DFT results

Compound & Case & Theory & Peak displacement of the struck atom (11.9 eV recoil) [Å] & Peak displacement of the struck atom (14.3 eV recoil) [Å] & Peak displacement of the struck atom (17.2 eV recoil) [Å] & Peak displacement of the struck atom (20.6 eV recoil) [Å] & Peak displacement of the struck atom (24.8 eV recoil) [Å] & Peak displacement of the struck atom (29.7 eV recoil) [Å] \\
\hline
SiO$_{2}$ & O PKA, α-quartz structure, PKA coordinated by 2 Si, 180-atom supercell, T = 0 K, recoil direction ~3° from [10$\bar{1}$0] and 28° from the direction to a bonded neighbor, impact parameter 0.8 Å to the Si atom 1.4 Å ahead & r²SCAN molecular dynamics & 1.34 & 1.49 & 1.93 & 2.45 & 2.61 & 2.54 \\